Hf₂TlC MAX phase (+3% [0001] uniaxial strain, lateral dimensions fixed) was studied in r²SCAN, where its D(E) averaged from about 0.2 eV below to about 0.2 eV above E_F equals 0.226 states/eV per atom, its E_strain equals 11.41 meV per atom and its tension-positive uniaxial stress equals 6.813 GPa.
Within LDA, TiMn2Al (space group P4/mmm) is found to have a net magnetization of 0.72 Bohr magnetons per atom.
Within GGA-PBEsol, tetragonal Os₄Al (space group I4/m) (remark: doubtful) is found to have a D(E) averaged from about 0.2 eV below to about 0.2 eV above E_F of 0.921 states/eV per atom.
Mg2CrTaN4 (space group P2/m) was studied in HSE, where its volume per atom equals 9.9 Å³/atom.
orthorhombic ordered In₀.₂₅Ga₀.₇₅As₀.₂₅Sb₀.₇₅ (space group Amm2) was studied in Hartree-Fock (remark: doubtful), where its median optical transition energy equals 9.527 eV.
cubic Cu₃IrCd₈ (space group Pm3̄m) was studied in HSE, where its frequency of the lowest Γ-point optical mode (negative values denote imaginary frequencies) equals 66.16 cm-1.
Within r²SCAN, orthorhombic lead tetroxide (Pb₃O₄) (space group Pbam) (uniaxial strain ε = -0.5% along [100]) is found to have an electron effective mass m* of 0.55 m0.
Within HSE, monoclinic Ca₂Hf₂ZrO₈ (space group C2/m) is found to have a calculated direct band gap of 5.747 eV.